Computed values

* wurtzite AlN with Zr on 6.25% of the cation sites and compensating vacancies on 2.08% of the cation sites, (0001) film at -3% biaxial strain, one quasi-random Al44Zr3N48 cell: r2SCAN+rVV10 mean Z*⊥(Al), perpendicular to c 2.56 e, mean Z*33 of Al (3 ∥ c) 2.70 e, mean Z*⊥(Zr), perpendicular to c 3.77 e, mean Z*33 of Zr (3 ∥ c) 4.16 e, mean Z*⊥(N), perpendicular to c -2.58 e, mean Z*33 of N (3 ∥ c) -2.73 e
* zinc-blende aluminium arsenide (F-43m), Al-on-As antisite, global-minimum configuration found for each charge state: HSE06 (remark: not checked against measurements) CTL (0/-1) referenced to the valence band edge, cell volume changed hydrostatically by -1.5% 1.162 eV, CTL (0/-1) referenced to the valence band edge, cell volume changed hydrostatically by +1.5% 1.157 eV, ε(0/-1) − E_VBM at -2% (001) biaxial strain, lowest-energy orientation 1.153 eV, ε(0/-1) − E_VBM at +2% (001) biaxial strain, lowest-energy orientation 0.998 eV, Fermi level above EV at which the stable charge state changes between 0 and -1, for the lowest-energy defect orientation at -1% strain under uniaxial stress along [110] 1.060 eV, Fermi level above EV at which the stable charge state changes between 0 and -1, for the lowest-energy defect orientation at +1% strain under uniaxial stress along [110] 1.147 eV
* the aqueous cleavage of the Si-N bond of Si(CH2SiH3)(OH)2-NHSiH3 (a cluster model of SiCN) by OH⁻, 3 further explicit waters, etchant at 1 mol/L, associative path: LC-ωPBE-D3(BJ)/SMD//B3LYP-D4 (remark: this method missed its lab check) G(reactant complex) − G(separated reactants) at 25 °C -6.9 kJ mol⁻¹, Gibbs free energy of the first transition state (Si-O bond formation) relative to the separated reactants at 25 °C 60.7 kJ mol⁻¹, ΔG of the adduct intermediate with respect to the separate reactants at 25 °C 35.5 kJ mol⁻¹, ΔG‡ of the second TS (Si–N scission with H transfer, 25 °C) measured from the separated reactants 67.2 kJ mol⁻¹, Gibbs energy ΔG of the post-reactive complex relative to the reactants at infinite separation (25 °C) -34.7 kJ mol⁻¹
* Ti-site-substituted TiO2 of α-PbO2 type containing 3 Si per 8-formula-unit cell, single quasirandom atomic arrangement, relaxed to σij = 0: r2SCAN+rVV10 (remark: this method missed its lab check; these methods wrongly put other TiO2 phases below rutile; the α-PbO2-type cell's phonons weren't tested) relative phase energy E − E(rutile) 31.8 meV per formula unit
* the reaction RuH2(PF3)4(g) + 1/2 [Al(N(CH3)2)3]2(g) → RuAl(s) + 3/2 HN(CH3)2(g) + 4 PF3(g) + 3/2 CH3NCH2(g) + H2(g): r2SCAN+rVV10//rev-vdW-DF2 (remark: this method missed its lab check, putting depositions too far uphill) E_elec(products) − E_elec(reactants) 5.53 eV, reaction free energy at 200 °C with each gas at 1 bar 0.15 eV, reaction free energy at 300 °C with each gas at 1 bar -0.87 eV, reaction free energy at 400 °C with each gas at 1 bar -1.88 eV
* gaseous CoO2⁺, triplet, rearranged, cation of: cobalt dioxide: ωB97X-D3(BJ) (remark: lacks the spin-orbit correction) Hirshfeld charge q(Co) 0.96 e, Hirshfeld net atomic charge on each oxygen 0.02 e, Co Hirshfeld spin population 2.46, Hirshfeld ρs per O atom -0.23
* gaseous NiMe2, name: dimethylnickel: ωB97X-D3(BJ) (remark: a ground state's spin is unsure) central atom–ligand distance d(Ni–C) 1.948 Å, C–Ni–C interatomic angle 140 °
* co-substituted Sc_Al–O_N pair at the 180° (11-20) DW in wurtzite-phase AlN, armchair polarity inversion boundary, defect pair with q = +1 at (0.333, 0.667, 0) and (-0.333, 0.333, 0) in nonpolar parent coordinates, areal pair density 1/(107 Å²), migrating boundary held planar: r2SCAN+rVV10 (remark: not checked against measurements) intrinsic domain-wall motion barrier (no defect) for the same wall area 2.042 eV
* MgCl2 (10-14) surface, reaction Mg(CF3COO)* + Cl* + CF3COOH(g) → Mg(CF3COO)2* + HCl(g) at a top Mg atom (originally bonded to 5 Cl), simulation cell with a 1.56 nm² cross-section parallel to the surface: RPBE//r2SCAN+rVV10 (remark: not checked against measurements) ΔE of ligand uptake 0.28 eV
* MoO2(CH3)Br adsorbed on Mo(111): r2SCAN+rVV10//rev-vdW-DF2 (remark: the same calculation in rev-vdW-DF2 missed its lab check) formation energy (reference states: Mo(s), HBr(g), CH4(g), H2O(g), H2(g)) -5.37 eV
* beta-Si3N4 (0001) with 6.0 OH and 6.0 NH groups per nm², reaction O-H* + SiMe3(NMe2) → O-SiMe3* + HNMe2 (SiMe3(NMe2) = (dimethylamino)trimethylsilane), at a gas pressure of 10 Pa, in a 1.50 nm² simulation cell: transition-state theory on HSE06-D3(BJ)//r2SCAN+rVV10 (remark: r2SCAN+rVV10 missed its lab check on sticking probabilities; a higher saddle may lie on the way; the saddle covers only part of the step; the slab has a lower form) Arrhenius activation energy Ea with the adsorbed state as initial state, T = 250 °C 0.73 eV, log10(k/s⁻¹) from the adsorbed state at 250 °C 3.7, log10(k_−1/s⁻¹) for the reverse step at 250 °C -1.9, log10 γ (γ = reaction probability per collision) at 250 °C -5.2
* HCOOH* + O* → HCOO* + OH* on W(110): r2SCAN+rVV10//rev-vdW-DF2 (remark: the same calculation in rev-vdW-DF2 missed its lab check) ETS − EIS, with the reactants adsorbed separately as the initial state 0.38 eV
* h-BN-like bulk GaN (layers kept flat) with 2.08% cation-site Be and 2.08% anion-site O substitution, relaxed lattice parameters and positions (zero stress), one Ga47BeN47O SQS, no configurational averaging: r2SCAN+rVV10 (remark: not checked against measurements) cell length a 3.289 Å, cell length c 4.726 Å
* amorphous WO3 with 4.1 OH per nm² (a model of tungsten's native oxide) versus amorphous SiO2 with 4.1 OH per nm², initial uptake of MoOF4 with no inhibitor, precursor at 10 Pa: transition-state theory on r2SCAN+rVV10 (no better than guessing on published processes) (remark: this method missed its lab check on sticking probabilities; first steps on ideal surfaces, not a film's selectivity; one patch of a glass that a learned potential made; the slab has a lower form; this approach missed its lab check on selectivity; uptake on oxidised W may be too high) log10 of the uptake rate on oxidised W over that on SiO2 at 250 °C -0.2, log10 of the uptake rate on oxidised W over that on SiO2 at 400 °C 0.0, log10 of the uptake rate on oxidised W over that on SiO2 at 550 °C 0.3
* cubic diindium trioxide, F-Ge pair (F_{i}–Ge_{In}), charge +1, spin 1/2, on the In site with 6 O at a mean 2.18 Å, about C1 symmetry, nucleus: In with 6 O at 2.12 to 2.31 Å, 4.45 Å from the atom with the most spin: HSE06 (remark: a lower, rearranged state exists; the isotropic part lacks core polarization) Fermi contact hyperfine parameter a of ¹¹⁵In -37.3 MHz, ¹¹⁵In anisotropic HF coupling A_aniso (A∥ = A_iso + 2A_aniso) 3.26 MHz
* process e⁻ + C2H5Br → CH2Br⁻ + CH3 (DEA, gas phase), parent molecule: bromoethane: B2GP-PLYP-D3(BJ)//ωB97X-D3(BJ) (remark: not checked against measurements) Eth (thermochemical, 0 K) 2.94 eV
* zinc-blende SiGe, Zn diffusing interstitially, an ordered alloy, path: the lowest for long-range travel, charge 0: HSE06 (remark: not checked against measurements) diffusion barrier 1.09 eV, migration volume (positive if pressure raises the barrier) 2.2 Å3, slope of migration energy vs. tensile biaxial strain in the (001) plane -15 meV/%, lower limit over orientations of the slope of hopping barrier versus tensile strain, uniaxial loading along [110] -59 meV/%, (∂Em/∂ε)_max over orientations, uniaxial stress along [110], tension positive 45 meV/%
* CH3/MoSi2(10-11) (hexagonal phase, Si termination): rev-vdW-DF2 minimum adsorbate–surface C–Si distance 1.90 Å, d(C–H) in the adsorbate 1.10 Å
* gas-phase abstraction Ru(cymene)(chd) + H → Ru(cyclo[C(CH(CH3)2)CHCHC(CH2)CHCH])(chd) + H2, chd: 1,3-cyclohexadiene, cymene: p-cymene: r2SCAN-D4//ωB97X-D3(BJ) (remark: the same calculation in ωB97M-V missed its lab check on transition metals' reaction enthalpies) ΔrH(298 K) -70.4 kJ mol⁻¹
* In-doped Cu Σ5 (210)[001] symmetric tilt grain boundary (fcc), solute on the Cu site 1.1 Å away from the interface plane, boundary area of 0.86 nm² per solute atom: r2SCAN (remark: this method missed its lab check) impurity segregation energy with respect to the substitutional position in bulk Cu (negative = attractive) -0.23 eV
* dissociative attachment process e + AlF3(C2H4) → F + AlF2(C2H4)⁻ in the gas phase: PBE0-D3(BJ)//ωB97X-D3(BJ) (remark: not checked against measurements) Eth (thermochemical, 0 K) 4.23 eV
* clean (0001) surface of cobalt, Si atom (in C6H18N3Si; bonded to 3 N, and to 3 Co of the surface) of reacted SiH(NMe2)3 (split into C6H18N3Si (on Co) and H (on Co)), coverage 1.19 × 10¹⁴ cm⁻²: r2SCAN on r2SCAN+rVV10 geometries (remark: other products may be lower) ground-state q_Bader(Si) 2.20 e, Bader charge of Si with the core hole (hole charge included) 1.75 e, adsorbate Bader electron gain in the core-hole state (overstates charge transfer) 1.03
* Hf0.5Zr0.5O2 in the monoclinic P21/c phase with cation-site fractions of 3.12% La and 3.12% Sc and a compensating O-site vacancy fraction of 1.56%, relaxed lattice parameters and positions (zero stress), one Hf15Zr15LaScO63 SQS, no configurational averaging: HSE06 on r2SCAN+rVV10 geometries (remark: not checked against measurements) energy difference from the polar Pca2_1 phase, E − E(Pca2_1) -51.9 meV per formula unit
* InGaZnO4 (amorphous), O atom (bonded to 3 In and 1 Ga; 3.92 Å from the defect) at an O vacancy holding one H (charge +1; as H on metal; the missing O was bonded to 2 Ga and 1 Zn; nearest metals Ga at 1.8 Å, Zn at 2.0 Å, Ga at 2.8 Å, In at 2.9 Å and In at 3.4 Å): r2SCAN (remark: not checked against measurements; a learned potential made the glass; includes a lasting rearrangement of the glass; without the cell's charged background, about 0.2 eV higher per unit of positive charge; with the core hole its sign may differ) O 1s XPS binding energy shift (initial-state approximation) referenced to the mean of all O sites in the defect-free film -0.08 eV, initial-state ΔBE(O 1s) vs. the same atom without the defect -0.01 eV
* reaction InH3(AsH3)(g) + e⁻ → InH2(AsH3)⁺(g) + H⁻(g) + e⁻: PBE0-D3(BJ)//ωB97X-D3(BJ) (remark: not checked against measurements) Eth (thermochemical, 0 K) 8.26 eV
* Si–N bond cleavage in Si(CH3)2(NH2)-NHSiH3 (a cluster model of SiCN) by HF2⁻ in aqueous solution, with 3 extra explicit water molecules and 1 M etchant, via an associative route: ωB97M-V/SMD//B3LYP-D4 (remark: this method missed its lab check) ΔE_elec of the reactant complex vs. separated reactants -57.9 kJ mol⁻¹, TS1 electronic energy relative to the free reactants (Si-F bond forms) -29.4 kJ mol⁻¹, electronic energy of INT1 (adduct) relative to the isolated reactants -90.5 kJ mol⁻¹, electronic energy change from the isolated reactants to transition state 2 (2 transfers of hydrogen) -9.4 kJ mol⁻¹, electronic energy of the second intermediate (adduct) relative to the isolated reactants -13.3 kJ mol⁻¹, electronic energy of TS3 (Si–N bond cleavage and H transfer) relative to separated reactants -13.7 kJ mol⁻¹
* wurtzite zinc monoxide, Se replacing O, uncharged: HSE06 Se–Zn interatomic distance (3 closest Zn neighbours) 2.31 Å, harmonic selenium–zinc stretch constant for the 3 closest zinc atoms 8.0 eV/Å², distance between Se and its 4th closest Zn neighbour 2.35 Å, Se–Zn stretching force constant for the 4th nearest Zn atom 6.6 eV/Å²
* GeAsSe (Pnna), Cl interstitial: G0W0@r2SCAN + r2SCAN+rVV10 relaxation energies (remark: a lower state may be missing; not converged with the cell's size; not checked against measurements) (+1/−1) transition level above the valence band 1.43 eV
* lone copper adatom on a pseudomorphic Au monolayer film on Ru(0001): RPBE (remark: the same calculation in r2SCAN+rVV10 missed its lab check on metal adatoms; the added element's arrangement is assumed) adatom adsorption energy E_ads (gas-phase atom as zero, negative if bound) -1.972 eV
* H/Si(001)-(2×1), band of the Si-H stretch of SiH2 bonded to two Si (the lower in wavenumber of 2 such; one mode per cell) at the reacting site before the step H* + H* → H2(g) (with both atoms from the first of two neighbouring top atoms that aren't dimerised (SiH-H and GeH-H); each site atom also has an outer H), cell covering 2.4 square nanometres: rev-vdW-DF2 (remark: not checked against measurements) IR intensity per cell with the field normal to the surface 4.5 km/mol
* monoclinic (P21/c) HfO2 with La on 6.25% of the cation sites, Ce on 3.12% of the cation sites and compensating vacancies on 1.56% of the O sites, stress-free, one quasi-random Hf29La2CeO63 cell: HSE06 (remark: not checked against measurements) shortest lattice parameter of the pseudocubic cell 5.169 Å, pseudocubic lattice parameter bpc, with apc ≤ bpc ≤ cpc 5.219 Å, long-axis lattice parameter of the pseudocubic cell 5.327 Å
* polar o-Hf0.5Zr0.5O2 with 6.25% of the cations replaced by Ga and 1.56% of the O sites left vacant as compensation, (001)-oriented film, ε = +1% (biaxial), one Hf15Zr15Ga2O63 special quasirandom structure, monodomain, x1 along the long cell axis, x3 along P referenced to fluorite: PBEsol (remark: not checked against measurements) elastic modulus C44 70 GPa, elastic modulus C55 57 GPa, elastic modulus C66 92 GPa